theta-Al2O3 in C2/m, F on O's site, charge 0, spin 1/2, on the O site with 3 Al at a mean 1.79 Å, about Cs symmetry by DD-PBE0 on HSE06 geometries (remark: this charge is never the stable one) -> total aluminum spin population 0.61 electrons, total fluorine spin population 0.11 electrons, total oxygen spin population 0.28 electrons